Simulation summary

compound; symmetry; theory; separation of the two highest valence bands in the VBM spin channel [eV]
potassium zinc palladium chloride KZnPdCl6; C2; r²SCAN+rVV10; 0.86